LaY3Zn3Ga (R3m) by r²SCAN-L → D(E) averaged from about 0.4 eV below to about 0.4 eV above EF 0.823 states/eV per atom
Cu2STe (I-42d) by HSE06 → D(E) averaged from about 0.4 eV below to about 0.4 eV above EF 0.532 states/eV per atom
Au2Cu2Sn (I4mm), neutral point defect Sn_Au (10-fold site), 25-atom supercell by LDA → D(E) averaged from about 0.4 eV below to about 0.4 eV above EF 0.282 states/eV per atom
Zr5Te6 (P-3m1) by AM05 → D(E) averaged from about 0.4 eV below to about 0.4 eV above EF 0.619 states/eV per atom
MgCo3O6 (C2/m), point defect Rh_Co (site 1 of 2), site fraction 1/9 by r²SCAN+rVV10 → D(E) averaged from about 0.4 eV below to about 0.4 eV above EF 0.495 states/eV per atom, degree of spin polarisation around EF -55.24 %, total magnetic moment per cell 3 μ_B, maximum local spin moment 0.427 μ_B
Co3Si (Fm-3m), neutral point defect Si_Co (next to 4 Co and 4 Si), 32-atom supercell by PBEsol → D(E) averaged from about 0.4 eV below to about 0.4 eV above EF 1.157 states/eV per atom, degree of spin polarisation around EF -56.23 %, total magnetic moment per cell 24.27 μ_B, maximum local spin moment 1.494 μ_B
Y8CTe3S3 (R-3m), P substituting for S, 1 in 6 by PBEsol → D(E) averaged from about 0.4 eV below to about 0.4 eV above EF 0.465 states/eV per atom
Y8AuGe5 (I-4), point defect As_Ge (site 1 of 2), site fraction 1/10 by HSE06 → D(E) averaged from about 0.4 eV below to about 0.4 eV above EF 0.418 states/eV per atom